{"formula": "oxygen vacancy near the SiO₂/Si(110) interface", "case": "at a depth of 2.4 Å in amorphous SiO₂ from interface 1, 2-fold coordinated by Si", "xc": "DFT-r2SCAN", "remark": "one site in one model; a metastable level in HSE06; not converged with the cell's size; the same calculation in HSE06 missed its lab check", "energy of the +2/+1 charge transition level above the valence-band maximum of silicon [eV]": 0.09}